{"compound": "MgAg2SiTe4", "space_group": "I-42m", "method": "DFT-PBEsol", "remark": "doubtful", "low-frequency dielectric constant": 11.9}